Simulation summary

## TaVGe (P4/nmm)
PET-OMat-S (machine-learned potential) results
bulk modulus B0: 186 GPa

## CrPd₄ (I4/m)
DFT (r2SCAN) results
remark: not the ground state
bulk modulus B0: 169 GPa

## Ti2NbRu3 (P4/mmm)
DFT-PBEsol results
bulk modulus B0: 242 GPa

## Ag₄TeSe₃S₂ (Cm)
PET-OMat-S (machine-learned potential) results
bulk modulus B0: 44 GPa

## CdHg4Te5 (Imm2)
Stillinger-Weber (force field) results
bulk modulus B0: 42 GPa

## HgCd₂SSe₂ (P1)
hybrid DFT (HSE06) results
bulk modulus B0: 53 GPa

## TiMo₈ (I4/mmm)
DFT-PBEsol results
bulk modulus B0: 259 GPa

## Al₂GeSe (Pmmm)
DFT (r2SCAN) results
bulk modulus B0: 74 GPa